Within HSE06, the Lu–Lu complex (Lu_Hf–Lu_Hf) in baddeleyite-type hafnium oxide (charge -1, spin 1/2, about C1 symmetry, nucleus: O with 2 Hf at 2.01 to 2.03 Å and 1 Lu at 2.25 Å, 2.79 Å from the atom with the most spin) (remark: this charge is never the stable one) is found to have a principal ¹⁷O hyperfine value (smallest in size) of 1.20 MHz, a principal ¹⁷O hyperfine value (middle in size) of 1.40 MHz, a principal ¹⁷O hyperfine value (largest in size) of -9.98 MHz and a core-polarization part of the isotropic ¹⁷O hyperfine coupling of 2.98 MHz.

Within HSE06, the Si–N complex (Si_Hf–N_O) in HfZrO₄ (HZO) in Pc (polar orthorhombic phase, Hf and Zr in alternate (001) planes, charge +2, spin 1/2, on the O site with 2 Hf and 2 Zr at a mean 2.19 Å, about C1 symmetry, nucleus: O with 1 Hf at 2.07 Å and 2 Zr at 2.11 to 2.18 Å, 2.51 Å from the atom with the most spin) is found to have a principal ¹⁷O hyperfine value (smallest in size) of -16.0 MHz, a principal ¹⁷O hyperfine value (middle in size) of -16.1 MHz, a principal ¹⁷O hyperfine value (largest in size) of -45.7 MHz and a core-polarization part of the isotropic ¹⁷O hyperfine coupling of 7.99 MHz.

Si on Zr's site next to interstitial H in monoclinic ZrO2 in P21/c (charge 0, spin 1/2, about C1 symmetry, nucleus: O with 1 Si at 1.66 Å and 2 Zr at 2.15 to 2.20 Å, 1.66 Å from the atom with the most spin) was studied in HSE06 (remark: this charge is never the stable one), where its principal ¹⁷O hyperfine value (smallest in size) equals -42.6 MHz, its principal ¹⁷O hyperfine value (middle in size) equals -43.4 MHz, its principal ¹⁷O hyperfine value (largest in size) equals -82.1 MHz and its core-polarization part of the isotropic ¹⁷O hyperfine coupling equals 9.88 MHz.

Within HSE06, the K–C complex (Kᵢ–C_O) in alpha-quartz silica (charge +1, spin 1, about C1 symmetry, nucleus: O with 2 Si at 1.61 to 1.62 Å, 2.71 Å from the atom with the most spin) is found to have a principal ¹⁷O hyperfine value (smallest in size) of -5.49 MHz, a principal ¹⁷O hyperfine value (middle in size) of -6.69 MHz, a principal ¹⁷O hyperfine value (largest in size) of -15.6 MHz and a core-polarization part of the isotropic ¹⁷O hyperfine coupling of 2.75 MHz.

Within HSE06, the Y–Y complex (Y_Al–Y_Al) in α-alumina (charge -1, spin 1/2, about C1 symmetry, nucleus: O with 3 Al at 1.81 to 2.04 Å and 1 Y at 2.26 Å, 3.09 Å from the atom with the most spin) is found to have a principal ¹⁷O hyperfine value (smallest in size) of -48.1 MHz, a principal ¹⁷O hyperfine value (middle in size) of -48.5 MHz, a principal ¹⁷O hyperfine value (largest in size) of -58.2 MHz and a core-polarization part of the isotropic ¹⁷O hyperfine coupling of 1.46 MHz.

Within HSE06, the Mo–Al complex (Mo_In–Al_In) in c-indium oxide (charge +2, spin 1/2, on the In site with 6 O at a mean 2.18 Å and the In site with 6 O at a mean 2.19 Å, about C1 symmetry, nucleus: O with 1 Mo at 1.94 Å and 3 In at 2.28 to 2.38 Å, 1.94 Å from the atom with the most spin) is found to have a principal ¹⁷O hyperfine value (smallest in size) of 4.88 MHz, a principal ¹⁷O hyperfine value (middle in size) of 6.78 MHz, a principal ¹⁷O hyperfine value (largest in size) of -17.0 MHz and a core-polarization part of the isotropic ¹⁷O hyperfine coupling of 3.77 MHz.

Within HSE06, Co on Ti's site in rutile TiO2 in P42/mnm (charge 0, spin 1/2, about C1 symmetry, nucleus: O with 1 Co at 1.89 Å and 2 Ti at 1.92 to 1.98 Å, 1.89 Å from the atom with the most spin, mean of 3 alike) (remark: a lower, rearranged state exists) is found to have a principal ¹⁷O hyperfine value (smallest in size) of -3.31 MHz, a principal ¹⁷O hyperfine value (middle in size) of -13.6 MHz, a principal ¹⁷O hyperfine value (largest in size) of 13.7 MHz and a core-polarization part of the isotropic ¹⁷O hyperfine coupling of -2.95 MHz.

Within HSE06, the Mg–Al complex (Mg_Ga–Al_Ga) in beta-gallium oxide in C2/m (charge 0, spin 1/2, on the Ga site with 6 O at a mean 2.00 Å and the Ga site with 6 O at a mean 2.00 Å, about C1 symmetry, nucleus: O with 2 Ga at 1.81 to 1.82 Å and 1 Mg at 1.97 Å, 2.88 Å from the atom with the most spin) is found to have a principal ¹⁷O hyperfine value (smallest in size) of 0.34 MHz, a principal ¹⁷O hyperfine value (middle in size) of 0.49 MHz, a principal ¹⁷O hyperfine value (largest in size) of -14.1 MHz and a core-polarization part of the isotropic ¹⁷O hyperfine coupling of 3.82 MHz.

Co on Hf's site in HfSiO4 in I41/amd (charge +1, spin 3, about C1 symmetry, nucleus: O with 1 Si at 1.72 Å and 1 Hf at 2.41 Å, 2.34 Å from the atom with the most spin) was studied in HSE06 (remark: a lower, rearranged state exists; the ground state is unsure), where its principal ¹⁷O hyperfine value (smallest in size) equals 4.91 MHz, its principal ¹⁷O hyperfine value (middle in size) equals 8.13 MHz, its principal ¹⁷O hyperfine value (largest in size) equals -55.0 MHz and its core-polarization part of the isotropic ¹⁷O hyperfine coupling equals 18.4 MHz.

Cu on Zn's site next to interstitial Li in wurtzite ZnO in P63mc (charge +1, spin 1/2, about C1 symmetry, nucleus: O with 1 Cu at 1.89 Å and 3 Zn at 1.98 to 2.04 Å, 1.89 Å from the atom with the most spin) was studied in HSE06, where its principal ¹⁷O hyperfine value (smallest in size) equals -10.5 MHz, its principal ¹⁷O hyperfine value (middle in size) equals -10.9 MHz, its principal ¹⁷O hyperfine value (largest in size) equals -50.3 MHz and its core-polarization part of the isotropic ¹⁷O hyperfine coupling equals 10.4 MHz.

Within HSE06, a Mn substitutional on Si in orthorhombic Si₂N₂O (disilicon dinitride oxide) in Cmc2₁ (charge +1, spin 1, about C1 symmetry, nucleus: O with 1 Si at 1.66 Å and 1 Mn at 1.68 Å, 1.68 Å from the atom with the most spin) is found to have a principal ¹⁷O hyperfine value (smallest in size) of -4.17 MHz, a principal ¹⁷O hyperfine value (middle in size) of 6.66 MHz, a principal ¹⁷O hyperfine value (largest in size) of -7.67 MHz and a core-polarization part of the isotropic ¹⁷O hyperfine coupling of 0.14 MHz.

The F–Al complex (F_O–Al_Si) in zircon-type ZrSiO₄ (charge -1, spin 1/2, about Cs symmetry, nucleus: O with 1 Si at 1.62 Å and 2 Zr at 2.15 to 2.34 Å, 2.34 Å from the atom with the most spin) was studied in HSE06, where its principal ¹⁷O hyperfine value (smallest in size) equals 0.23 MHz, its principal ¹⁷O hyperfine value (middle in size) equals 2.05 MHz, its principal ¹⁷O hyperfine value (largest in size) equals 2.15 MHz and its core-polarization part of the isotropic ¹⁷O hyperfine coupling equals -0.07 MHz.